Calculated properties

When MoS2 with 15% MoSe2, doped with 10^20.52 cm⁻³ Ti, grown at 1100 °C with anion share 0.8 is calculated with VASP (PBEsol with hybrid band edges) (remark: in holes, at the solubility limit), the log10 of the doping limit in cm⁻³ is 17.00.
We ran r²SCAN+rVV10 on the (0001) surface of WC-type MoN (space group P-6m2) and found that its surface energy is 1.98 J m-2.
When BrLiO3 (space group P213) is calculated with DFT (r2SCAN), the calculated density is 3.54 g/cm3, the formation energy with respect to competing phases is 107 meV/atom and the cohesive energy of the solid is 2.89 eV per atom. Measurements on BrLiO3 (phase not stated) find a density of 3.62 g/cm³ (298 K, pycnometry).
When SSi2TeZr2 (space group P4mm) is calculated with r²SCAN+rVV10, the calculated density is 5.63 g/cm3, the formation energy with respect to competing phases is 34 meV/atom, the cohesive energy of the solid is 5.65 eV per atom and the density of states at the Fermi level is 0.11 per eV per atom.
When Au deposited on strained Pd(100) (ε = −2%) at 300 K with a flux of 0.01 ML/s is calculated with VASP (PBE), the activation energy for terrace diffusion is 0.552 eV, the migration barrier over a descending step is 0.488 eV, the common logarithm of the number of islands per square centimeter is 12.47, the exposed seed fraction at a nominal coverage of 1 ML is 3.53 % and the fraction of atoms exchanged into the seed layer is 0.0 %.
When Si: silicon with 1 Al added and 3 Si removed, in charge state +1, structure bb2fb3 is calculated with our DFT code (PBEsol), the energy relative to the starting structure is 0.17 eV.
We ran DFT (PBE) on AsNbSi (010) (space group Cmcm) and found that its surface energy is 0.14 J m-2.
When CoSnY (space group Pnma) is calculated with DFT (r2SCAN), the calculated density is 7.00 g/cm3, the formation energy with respect to competing phases is 66 meV/atom, the cohesive energy of the solid is 4.54 eV per atom and the density of states at the Fermi level is 0.53 per eV per atom.
We ran DFT (r2SCAN) on CsDy(SO4)2 (space group P-3m1) and found that its average volume per atom is 18.5 A^3/atom.
We ran DFT (r2SCAN) on the (001) surface of Sn-containing Ge at +1% strain and a relative Cl chemical potential of −0.35 eV and found that its clearing potential Δμ_clear is -0.852 eV, its mean surface stress is 0.0129 N/m, its distance in Δμ to the closest phase boundary is 0.47 eV and its segregation energy ΔE_seg is -0.243 eV.
We ran HSE (33% exact exchange) defect energies in mass action on ZnTe, doped with 10^17.9 cm⁻³ P, grown at 700 °C with anion share 0.3 and found that its log10 hole carrier concentration (cm-3) is 17.78 and its log₁₀ of the concentration of compensating charges in cm⁻³ is 13.61.
When 10^19.5 cm⁻³ Li-doped ZnSe from growth at 1000 °C and anion share 1 is calculated with VASP (PBEsol with hybrid band edges), the solid solubility as log10(atoms/cm³) is 20.82 and the dopant supersaturation is -0.254 eV.
We ran r²SCAN+rVV10 on RhZr (111) (space group Pm-3m) and found that its WF is 3.36 eV.
When AuCeSb (0001) (space group P63/mmc) is calculated with r²SCAN+rVV10, the surface energy is 1.10 J m-2.
We ran DFT (r2SCAN) on AcGaSi (space group P-6m2) and found that its magnetic moment per atom is 0.00 μB per atom.
When AlCLuOs2 (space group Cmcm) is calculated with DFT (r2SCAN), the calculated density is 12.79 g/cm3, the formation energy with respect to competing phases is 100 meV/atom, the cohesive energy of the solid is 6.71 eV per atom and the density of states at the Fermi level is 0.82 per eV per atom.
We ran DFT (r2SCAN) on BaF6Zn2 (space group C2/m) and found that its calculated density is 4.43 g/cm3, its formation energy with respect to competing phases is 52 meV/atom and its cohesive energy of the solid is 4.23 eV per atom.
We ran r²SCAN+rVV10 on CuO3Ta (space group R-3c) and found that its calculated density is 8.90 g/cm3, its formation energy with respect to competing phases is 74 meV/atom and its cohesive energy of the solid is 6.48 eV per atom.
We ran DFT (r2SCAN) on MnReRh3 (space group I4mm) and found that its calculated density is 13.16 g/cm3, its formation energy with respect to competing phases is 68 meV/atom, its cohesive energy of the solid is 5.64 eV per atom and its density of states at the Fermi level is 0.87 per eV per atom.
We ran DFT (PBE) on CsGaPt2 (space group R-3m) and found that its average volume per atom is 28.9 A^3/atom.
We ran PET-MAD (on structures that it relaxed, not DFT) on C4Ti3W (100) (space group Pm-3m) and found that its activation energy for dissociative chemisorption of H2(g) (ML potential energies and geometries) is 0.67 eV.
We ran our DFT code (r²SCAN) on 10^18.5 cm⁻³ Zn-doped GaAs from growth at 900 °C and anion share 0.66 (remark: in holes, at the solubility limit) and found that its log10 of the doping limit in cm⁻³ is 20.74.
When BaI4Li2 (space group Cccm) is calculated with hybrid DFT (HSE06), the calculated minimum direct band gap is 4.74 eV.
We ran VASP (PBEsol with hybrid band edges) on 10^20.11 cm⁻³ Na-doped SnS from growth at 600 °C and anion share 1 and found that its log10 hole carrier concentration (cm-3) is 20.12, its acceptor energy level is 0.00140 eV, its log₁₀ of the concentration of compensating charges in cm⁻³ is 15.47, its solid solubility as log10(atoms/cm³) is 20.41 and its dopant supersaturation is -0.136 eV.